First-principles data

O interstitial near the amorphous HfO₂/amorphous InGaZnO₄ interface (0.5 Å into the amorphous HfO2 from interface 1, bonded to 1 O + 1 Zn at charge +2, bonded to 1 Hf + 1 In + 1 Zn at charge -2) was studied in HSE06 (remark: one site in one model; the defect moves or rebonds away from this site; its depth differs with its charge), where its net spin magnetic moment in charge state -2 equals 0.00 μ_B, its d_min of the O atom (bond to Zn, q = -2) equals 1.996 Å and its intrinsic atomic orbital charge, O atom, q = -2 equals -0.97 e.
Within RPBE//r2SCAN+rVV10, the etch step *RuO2 + *F → RuO2F(g) (the Ru is an adatom, and takes F from the terrace) on Ru(0001) at a terrace loading of 1.0 F/nm² (surface area of 1.01 nm² per cell) (remark: not checked against measurements; a higher saddle may lie on the way; a structure isn't fully relaxed; its electronic state is in doubt) is found to have an activation energy barrier of 0.36 eV and a barrier for the reverse step, starting from the adsorbed products of 0.85 eV.
A Li interstitial defect (Liᵢ) in o-hafnium(IV) oxide [Pca2₁, orthorhombic] (lowest-energy state along the hop path) was studied in r2SCAN (remark: not checked against measurements), where its V_rel (q = +1, EF = VBM) equals 4.7 Å^3 and its relaxation volume in charge state +1 with the Fermi level at the conduction band minimum equals 6.5 Å^3.
the decomposition of adsorbed Mo(HCl)(NH₂)Cl₂ to adsorbed Mo(NH₂)Cl₂ and HCl over the Mo/N-terminated (001) surface of β-Mo₂N was studied in RPBE//rev-vdW-DF2 (remark: this method puts whole depositions too far uphill), where its reaction energy for separately adsorbed reactants and products equals 0.17 eV.
Within r2SCAN, N_i in the Mo(110)/a-Al₂O₃/Mo(110) stack with 6.2 excess O per nm² (distance to the outermost electrode plane 1.3 Å, interface 1, sheet density 8.9×10¹³ cm⁻²) (remark: one site in one model; the defect moves or rebonds away from this site; not checked against measurements) is found to have an E_f at the electrode's EF (N₂ molecule reference) of -2.36 eV.
B on Si's site next to N on O's site in alpha-quartz SiO2 [P3221] (charge -1, spin 1/2, about C1 symmetry, nucleus: B with 3 O at 1.47 Å and 1 N at 1.53 Å, part of the defect, 1.53 Å from the atom with the most spin) was studied in DD-PBE0 on HSE06 geometries, where its a_iso(¹¹B) equals -24.3 MHz, its b(¹¹B) (A∥ = a + 2b) equals 2.94 MHz, its boron-11 quadrupole coupling constant (QCC) equals -0.59 MHz and its net spin within the atom's Voronoi cell equals -0.004 electrons.
an isolated pair of neutral Ar and In atoms (lowest electronic state found, relative to the separate atoms) was studied in scalar-relativistic LDA (remark: not checked against measurements), where its interatomic potential at 2 Å equals 3.166 eV, its interatomic potential at 2.2 Å equals 1.432 eV, its interatomic potential at 2.4 Å equals 0.590 eV, its interatomic potential at 2.6 Å equals 0.187 eV, its interatomic potential at 2.8 Å equals 0.003 eV and its interatomic potential at 3 Å equals -0.071 eV.
the aqueous-phase conversion of [Ti(OH)₂(H₂O)₄]⁺ to [Ti(OH)₃(H₂O)₃] with release of H⁺ was studied in ωB97M-V/SMD//B3LYP-D4 with 12 explicit outer waters (remark: this method missed its lab check; the method's mean absolute error on like measurements is 1.6 log units), where its acid ionization constant (pK_a) at 25 °C equals 8.7 and its ΔG° of reaction at 25 °C equals 49.7 kJ mol⁻¹.
Within transition-state theory with Eckart tunneling on PBE0-D3(BJ)//ωB97X-D3(BJ), the gas-phase reaction SiCl3(CH2CH2CH3) + Si(OH)3(Si(OH)3) → Si(OH)3(SiCl2(CH2CH2CH3)) + SiCl(OH)3 (second reactant: a molecular model of an oxygen vacancy, which is an Si-Si bond; surface modeled: silica) (remark: not checked against measurements; another of the model's groups binds in the highest saddle, which may lie too low) is found to have a base-10 logarithm of the limiting high-pressure rate constant k∞ in cm³ molecule⁻¹ s⁻¹ at 100 °C of -45.6, a base-10 logarithm of the limiting high-pressure rate constant k∞ in cm³ molecule⁻¹ s⁻¹ at 200 °C of -39.7, a base-10 logarithm of the limiting high-pressure rate constant k∞ in cm³ molecule⁻¹ s⁻¹ at 300 °C of -35.8 and a base-10 logarithm of the limiting high-pressure rate constant k∞ in cm³ molecule⁻¹ s⁻¹ at 400 °C of -33.1.
Within B2GP-PLYP-D3(BJ)//ωB97X-D3(BJ), gas-phase dissociative attachment (e + GaH(OH) → OH⁻ + GaH) (remark: not checked against measurements) is found to have an Eth (thermochemical, 0 K) of 1.23 eV.
wet-chemical oxidation by aqueous HO₂⁻ of the Ge-H bond in Ge(GeH₃)F₂-H (cluster model for germanium) (with 3 extra water molecules treated explicitly, 1 mol L⁻¹ etchant, oxidation via a multistep mechanism) was studied in B3LYP-D4/C-PCM (remark: this method missed its lab check; ωB97M-V's barriers for Ge and SiGe are far above those from measured etch rates), where its rise in G at 25 °C evaluated between the same two points as the ωB97M-V barrier equals 100.3 kJ mol⁻¹.
Within r2SCAN+rVV10, the reaction O-H* + MoO2Cl2 → O-MoO2Cl* + HCl (first ligand exchange) on hydroxylated bixbyite Y₂O₃(111) with 3.1 bridging OH/nm² (A = 1.94 nm² per surface cell) is found to have a d(Mo-O) of the new bond, product of 1.75 Å.
Within harmonic transition-state theory on optB88-vdW//rev-vdW-DF2, AlClF₂(ads) → AlClF(ads) + F(ads) on Al-terminated Al₃Ta(110) (remark: the same calculation in rev-vdW-DF2 missed its lab check on barriers) is found to have a log₁₀ of the forward rate constant kf (s⁻¹) at 200 °C of 4.9, a log₁₀ of the forward rate constant kf (s⁻¹) at 300 °C of 6.5, a log₁₀ of the forward rate constant kf (s⁻¹) at 400 °C of 7.5, a log10 kb (s⁻¹ per site, unit coverages) at 300 °C of 13.1 and a log10 of the reaction probability per incident gas molecule at 300 °C of 0.0.
gaseous Pb(NEtMe)2 was studied in ωB97M-V//PBE0-D3(BJ), where its ground-state multiplicity equals 1.
a free-standing (011) film of 8 cation layers cut from monoclinic (P21/c) ZrO2 (with 1 × (3 O replaced by 2 N) on each face per 38 Å² cell) was studied in r2SCAN+rVV10 (remark: not checked against measurements), where its mean cation q_Bader (cation layer 1 from the surface, two-face average) equals 2.47 e, its mean cation q_Bader (cation layer 2 from the surface, two-face average) equals 2.56 e, its mean cation q_Bader (cation layer 3 from the surface, two-face average) equals 2.66 e and its mean cation q_Bader (cation layer 4 from the surface, two-face average) equals 2.67 e.
N bound to the Al vacancy in ruthenium monoaluminide [Pm3̄m, cubic] (N coordinated by 1 Al and 4 Ru, one Ru displaced from its site onto the Al sublattice, vacancy formation energy included, N referenced to N₂ gas and removed Al to elemental Al) was studied in r2SCAN+rVV10 on rescaled r2SCAN geometries (remark: not checked against measurements), where its E_sol (no ZPE) equals 3.78 eV and its heat of solution with the ZPE correction calculated in r2SCAN equals 3.82 eV.
Within r2SCAN+rVV10, ZrO₂:(Lu,Ta) in the polar Pca2₁ phase, on 3.12% and 3.12% of cation sites respectively (σ = 0, single SQS configuration, Zr₃₀LuTaO₆₄) (remark: not checked against measurements) is found to have an a-axis length of 5.270 Å, a b lattice parameter of 5.060 Å and a unit-cell parameter c of 5.083 Å.
the aqueous cleavage of the Si-C bond of Si(OH)3-C2H5 (a cluster model of a low-k film, as made or after a plasma) by HF (3 further explicit waters, etchant at 1 mol/L, an alternative to the lowest path found, dissociative path) was studied in LC-ωPBE-D3(BJ)/SMD//B3LYP-D4 (remark: this method missed its lab check; a structure keeps a stray imaginary mode), where its free energy of activation ΔG_act (25 °C, max. rise from reactants or any prior minimum) equals 171.0 kJ mol⁻¹.
an extra Li atom in amorphous SiBCN with 8% H (charge +1, mean over cells) was studied in PBEsol on r2SCAN geometries (remark: not checked against measurements; the glass is a bond-switching model; the guest binds to a flaw of the glass in some cells), where its migration barrier over 10 Å from the lowest-energy site equals 1.16 eV.
Within DD-r2SCAN + one-dimensional multiphonon theory with HSE06 coupling, a Cr dopant on a Ga site (Cr_Ga) in indium gallium zinc oxide [P2/m, monoclinic] (ordered cation arrangement, net magnetization 1 μB (q = +2), 2 μB (q = +1)) (remark: other routes probably dominate; such values missed their lab check badly, and real capture can be far faster) is found to have a direct NMP hole capture cross section, 300 K, charge state +1 of 2.3e-21 cm².
Within RPBE//rev-vdW-DF2, the reaction Si(CH3)2(OC(CH3)(CHC(CH3)(O)))* → Si(CH3)(OC(CH3)(CHC(CH3)(O)))* + CH3* on Ir(111) (remark: not checked against measurements) is found to have a reaction energy for separately adsorbed reactants and products of -0.37 eV.
N bound to the Ni vacancy in nickel monosilicide [Pnma, orthorhombic] (N coordination: 3 Si + 1 Ni, incl. E_f of the Ni vacancy, μ_N from N₂(g), μ_Ni from elemental Ni) was studied in PBEsol on rescaled r2SCAN geometries (remark: not checked against measurements), where its E_sol (no ZPE) equals 2.01 eV and its heat of solution with the ZPE correction calculated in r2SCAN equals 2.04 eV.
Within r2SCAN+rVV10, the short-circuited Ru(0001)/Pca2_1-Hf₀.₅Zr₀.₅O₂(111)/Ru(0001) heterostructure (6 cation planes thick, ordered alloy, hcp Ru strained to fit the film, abrupt single-domain model, polarization counted from cubic fluorite, with 1/2 H added for each outermost cation at its top interface, polarized toward the top interface, at the interface that the polarization points toward) (remark: not checked against measurements) is found to have an interfacial H–Ru contact density (H in the film, Ru in the electrode) of 4.4 per nm², a minimum distance between H in the film and Ru in the electrode of 1.66 Å, an interatomic distance averaged over H(film)···Ru(electrode) contacts of 1.66 Å, an interfacial O–Ru contact density (O in the film, Ru in the electrode) of 6.6 per nm², a minimum distance between O in the film and Ru in the electrode of 2.06 Å and an interatomic distance averaged over O(film)···Ru(electrode) contacts of 2.12 Å.
single Cr atom on unsupported 1H-phase MoSe₂ monolayer with a pore left by removing one Mo and its full shell of six Se was studied in rev-vdW-DF2 on r2SCAN+rVV10 geometries (remark: the same calculation in r2SCAN+rVV10 missed its lab check; the empty opening is metastable; a lower state that displaces an atom of the sheet isn't counted), where its Eb at the lowest-energy site, relative to the free atom (positive = bound) equals 4.68 eV and its energy at the global minimum site vs. adatom on the pristine sheet equals -3.54 eV.